DFT results

LDA gives the (110) facet of monoclinic lithium calcium iodide (Li2CaI4) (C2/m) (film thickness 17.3 Å) (remark: doubtful: it includes the strain energy of another functional's geometry) an E_surf of 0.24 J/m^2.